Calculated properties

Zr₃Zn in Pmmm was studied in optB86b-vdW (remark: doubtful), where its Fermi-surface average of v_F equals 2.743 10⁵ m/s.
Within rSCAN, NbW₂Mo in F4̄3m is found to have a Fermi-surface average of v_F of 7.689 10⁵ m/s.
Within SCAN, Pt₂InZn in Pmmm (remark: doubtful) is found to have a Fermi-surface average of v_F of 10.31 10⁵ m/s.
Hf₂ZrRh in P4/mmm was studied in LDA (remark: doubtful), where its Fermi-surface average of v_F equals 3.303 10⁵ m/s.
tin arsenide in P6₃/mmc was studied in HSE06 (remark: doubtful), where its Fermi-surface average of v_F equals 12.58 10⁵ m/s.
Within PBEsol, IrSi in P4/nmm (remark: doubtful) is found to have a Fermi-surface average of v_F of 4.386 10⁵ m/s.
TiZr₃ in Pmm2 was studied in r2SCAN (remark: doubtful), where its Fermi-surface average of v_F equals 2.951 10⁵ m/s.
Ca₂CuIn in P4/mmm (fixed Ca₂AgIn cell) was studied in r2SCAN-L (remark: doubtful), where its Fermi-surface average of v_F equals 4.827 10⁵ m/s.